Calculated properties

optB88-vdW//rev-vdW-DF2 gives the surface dissociation step N2(ad) → 2 N(ad) on ruthenium(0001) (remark: the same calculation in rev-vdW-DF2 missed its lab check) an E_a from the adsorbed reactant of 1.55 eV and a transition-state level on the energy profile, with the gas-phase reactant as zero of 0.82 eV. rev-vdW-DF2 predicts that the reaction MoCp2* → Mo(cyclo[CCHCHCHCH])(Cp)* + H* on Mo(321) (remark: this method missed its lab check) has an E_a from the adsorbed reactant of 0.50 eV.